{"formula": "near-interface O vacancy in polar-face SiO₂/4H-SiC interface model 3", "case": "1.1 Å into a-SiO₂ from interface 1, SiO₂/4H-SiC(0001) (Si face), 2 Si neighbors", "xc": "TASK", "remark": "one site in one model; a metastable level in HSE06; the same calculation in HSE06 missed its lab check", "(+2/+1) charge transition level above the VBM of 4H-SiC [eV]": 0.33, "(+1/0) charge transition level above the VBM of 4H-SiC [eV]": 0.18}